Computed values

Task: estimate the HSE06 on r2SCAN geometries result for an In atom (bonded to 7 O at 2.11 to 2.63 Å) in underdense amorphous InGaZnO4 of density 5.24 g/cm³ (no defects, quench #2) (remark: such values missed their lab check, which had only other elements; a learned potential made the glass).
Answer: quadrupole coupling constant C_Q of ¹¹⁵In 189 MHz